First-principles data

H₂SSeY₂ in P3̄m1, neutral S on the Se site, 54-atom cell, from the pure elements by SCAN+rVV10 (remark: doubtful: it includes the strain energy of another functional's geometry) → E_f -0.49 eV
CuGe₄Ni₃Y₂ in P4̄m2, neutral Ge-site vacancy (site 1 of 3), 30-atom cell, from the pure elements by DFT-HSE06 (remark: doubtful: it includes the strain energy of another functional's geometry) → E_f 1.85 eV
Ge6SSeTe4 in Pm, neutral Se-on-Ge antisite (next to 1 S), 24-atom cell, from the pure elements by DFT-r2SCAN → E_f 0.64 eV
V2CS2 in P-3m1, neutral S-on-C antisite, 35-atom cell, from the pure elements by HSE06+D3(BJ) (remark: doubtful: it includes the strain energy of another functional's geometry) → E_f 0.11 eV
CoIn₂O₄ in Fd3̄m, neutral Co-site vacancy, 28-atom cell, from the pure elements by DFT-PBEsol → E_f 1.55 eV
In₅LaRu in P4/mmm, neutral In-site vacancy (12-fold site), 28-atom cell, from the pure elements by DFT-PBEsol → E_f 1.85 eV
InTe in C2/m, neutral Te on the In site (site 3 of 3), 36-atom cell, In-rich by DFT (LDA) (remark: doubtful: it includes the strain energy of another functional's geometry) → E_f 2.32 eV
Sr2YRh4Sb3 in P-4m2, neutral Sr vacancy, 30-atom cell, from the pure elements by MS-PBEl (remark: doubtful: it includes the strain energy of another functional's geometry) → E_f 3.01 eV
AgCo₂Cu in I4/mmm, neutral Ag-site vacancy, 36-atom cell, from the pure elements by r2SCAN+rVV10 → E_f 1.08 eV
Br₂I₂Zr in P1̄, neutral Br-site vacancy, 30-atom cell, from the pure elements by r2SCAN+D3(BJ) → E_f 2.88 eV
Al₆CuNi₃Ru₂ in P4mm, neutral Ni on the Cu site, 48-atom cell, from the pure elements by DFT-HSE06 (remark: doubtful: it includes the strain energy of another functional's geometry) → E_f -0.81 eV
C₂SiSnZr₄ in P6̄m2, neutral C-site vacancy, 32-atom cell, from the pure elements by SevenNet-0 (machine-learned potential) → E_f 2.32 eV